MgAg2GeTe4 in I-42m, No. 121 by HSE06 -> unit cell dimension a 6.331 Å, unit cell dimension c 12.79 Å, density 5.329 g cm⁻³, avg. NN distance r_NN 2.682 Å
monoclinic BaBiO3 in C2/m, No. 12, ε_[001] = +1.5%, uniaxial by r2SCAN -> unit cell dimension a 10.68 Å, unit cell dimension b 6.119 Å, unit cell dimension c 6.308 Å, density 7.838 g cm⁻³, avg. NN distance r_NN 2.268 Å, distance from bismuth to the closest atom in its first coordination shell 2.131 Å; vs expt.: BaBiO3 (perovskite, C2/m): a = 4.354 Å (pseudo-cubic cell parameter of monoclinic crystal, powder x-ray diffraction, on the paper's own axes); unstrained BaBiO3 (orthorhombic): density = 7.88 g/cm³
YSi2 in P6/mmm by r2SCAN -> unit cell dimension a 4.079 Å, unit cell dimension c 3.982 Å, density 4.198 g cm⁻³, avg. NN distance r_NN 2.598 Å; vs expt.: a = 3.85, c = 4.14 Å (AlB2 type), density = 4.265 g/cm³ (hexagonal, X-ray)
TaPt2Se3Te3 in Cm by r2SCAN+D3(BJ) -> unit cell dimension a 19.06 Å, unit cell dimension b 3.767 Å, unit cell dimension c 6.218 Å, density 8.857 g cm⁻³, avg. NN distance r_NN 2.572 Å, lattice angle β of the conventional cell 90.75 degrees
InGaBi2 in I-42d, No. 122, biaxial ε_∥ = +3.6%, (001) plane by r2SCAN -> unit cell dimension a 6.800 Å, unit cell dimension c 12.53 Å, density 6.907 g cm⁻³, avg. NN distance r_NN 2.829 Å, distance from gallium to the closest atom in its first coordination shell 2.786 Å, longest Ga–X distance (X = first-shell neighbor) 2.786 Å
TaNi7 in C2/m, No. 12, treated as non-magnetic by r2SCAN -> unit cell dimension a 7.983 Å, unit cell dimension b 3.550 Å, unit cell dimension c 7.081 Å, density 10.92 g cm⁻³, avg. NN distance r_NN 2.466 Å
Au3TaTe4 in P-42m, +2% biaxial strain in the (001) plane by r2SCAN -> unit cell dimension a 6.289 Å, unit cell dimension c 5.991 Å, density 8.985 g cm⁻³, avg. NN distance r_NN 2.723 Å, distance from tantalum to the closest atom in its first coordination shell 2.659 Å, longest Ta–X distance (X = first-shell neighbor) 2.996 Å
ScZr4TiGe4 in P4/m, No. 83 by r2SCAN -> unit cell dimension a 7.075 Å, unit cell dimension c 3.799 Å, density 6.534 g cm⁻³, avg. NN distance r_NN 2.709 Å
Sc3Ga2Al2N7 in R3m, No. 160 by HSE06 -> unit cell dimension a 3.039 Å, unit cell dimension c 51.74 Å, density 5.131 g cm⁻³, avg. NN distance r_NN 2.127 Å, distance from gallium to the closest atom in its first coordination shell 2.116 Å, longest Ga–X distance (X = first-shell neighbor) 2.141 Å
RbKMoCl4Br2 in C2, No. 5, ε_[001] = -2.4%, uniaxial by r2SCAN -> unit cell dimension a 9.788 Å, unit cell dimension b 10.16 Å, unit cell dimension c 7.295 Å, density 3.291 g cm⁻³, avg. NN distance r_NN 2.657 Å, distance from rubidium to the closest atom in its first coordination shell 3.487 Å
Sr2Zn4GeSi3 in P-4m2, -1% biaxial strain in the (001) plane by r2SCAN -> unit cell dimension a 4.258 Å, unit cell dimension c 10.54 Å, density 5.155 g cm⁻³, avg. NN distance r_NN 2.649 Å, distance from germanium to the closest atom in its first coordination shell 2.565 Å, longest Ge–X distance (X = first-shell neighbor) 2.565 Å
chalcopyrite AgAlS2 in I-42d, No. 122, at 1 GPa by HSE06 -> unit cell dimension a 5.712 Å, unit cell dimension c 10.32 Å, density 3.926 g cm⁻³, avg. NN distance r_NN 2.328 Å, distance from sulfur to the closest atom in its first coordination shell 2.250 Å, longest S–X distance (X = first-shell neighbor) 2.560 Å; vs expt.: AgAlS2 (chalcopyrite, I-42d) at ambient pressure: a = 5.707, c = 10.28 Å (298 K), density = 3.94 g/cm³